HSE06 predicts that NaVO<sub>2</sub>F<sub>2</sub> (P2/c) has a calculated least direct gap of 4.67 eV.
Boltzmann equation in r2SCAN+rVV10, with Zn's mass set to 200.6 gives ZnGa<sub>4</sub>Sb<sub>4</sub>Te (R3m) (temperature: 300, grain: 20, mass of: Zn, mass: 200.6) a mean lattice thermal conductivity in grains of 20 nm at 300 K by the Boltzmann equation in r2SCAN, with one element's mass changed of 2.43 W/(m K).
r²SCAN gives zinc-blende GeSi (F-43m) a lattice thermal conductivity along a at 300 K by the Boltzmann equation in r2SCAN of 135.14 W/(m K), a lattice thermal conductivity along b at 300 K by the Boltzmann equation in r2SCAN of 135.14 W/(m K), a lattice thermal conductivity along c at 300 K by the Boltzmann equation in r2SCAN of 135.14 W/(m K), a free path beyond which half of the heat is carried at 300 K by the Boltzmann equation in r2SCAN of 878.6 nm, a mean lattice thermal conductivity with one isotope of each element at 300 K by the Boltzmann equation in r2SCAN of 204.19 W/(m K) and a share of the heat-carrying phonons' scattering that is by four-phonon collisions at 300 K by the Boltzmann equation in r2SCAN of 12.0 %.
r²SCAN predicts that the (101) surface of Sc6MgNi2 (Immm) (no spin) has a work function of 3.57 eV.
r²SCAN predicts that Ca<sub>3</sub>BiMn<sub>4</sub>O<sub>12</sub> (Pm) has a largest atomic moment of 2.74 μB, a magnetisation of 0.71 T, a size of the spin polarisation at Fermi level of 100 % and a lead of parallel spins over the best other order of 5 meV per magnetic atom.
r²SCAN gives the TiW<sub>4</sub>(20-1) surface (C2/m) a surface energy of 3.42 J/m².
r²SCAN predicts that Sr5HgSi2 (I4/mcm) has a calculated band gap of 0.00 eV.
r²SCAN gives the (001) surface of Mg2Te3O8 (C2/c) a surface energy of 0.49 J/m².
r²SCAN predicts that LiMn<sub>3</sub>O<sub>6</sub> (C2/c) has a volume of 10.2 Å³ per atom.
r2SCANh predicts that Ba2Bi2O2Te3 (C2/m) has a calculated least direct gap of 1.92 eV, a calculated band gap with spin-orbit coupling of 1.20 eV, a density of 6.66 g/cm³ and an energy above competing phases of -60 meV/atom.
Meep, on PBEsol gives Lu<sub>6</sub>CoBi<sub>2</sub> (P-62m) (gap: HSE06, wavelength: 365, period: 100, width: 30, height: 150) a wire-grid extinction ratio at 365 nm of 30.5 dB and a wire-grid transmittance at 365 nm of 65 %.
r2SCAN+rVV10 gives La<sub>2</sub>Sn<sub>3</sub>Bi<sub>3</sub> (Pmmm) a density of 8.98 g/cm³, an energy above competing phases of 57 meV/atom, a cohesive energy of 3.91 eV/atom and a states at Fermi level of 0.64 per eV per atom.
DD-r2SCANH with spin-orbit coupling gives Ag<sub>2</sub>CdZn<sub>3</sub>Ga<sub>2</sub>S<sub>8</sub> (P1) an excess of the least direct gap over the band gap by DD-r2SCANH of 0.00 eV.
Experiment gives Fe7Si (phase not stated) a density of 7.49 g/cm³ (initial density of shock-wave samples). r²SCAN gives Fe<sub>7</sub>Si (Fm-3m) a density of 7.34 g/cm³, an energy above competing phases of 87 meV/atom, a cohesive energy of 4.70 eV/atom and a states at Fermi level of 0.55 per eV per atom.
r2SCAN+rVV10 predicts that Ga<sub>2</sub>AlTe<sub>3</sub> (C2/m) has a shear modulus of 14 GPa and a Young's modulus of 36 GPa.
r²SCAN gives the antiperovskite Sc<sub>3</sub>PbB(110) surface a surface energy of 1.62 J/m².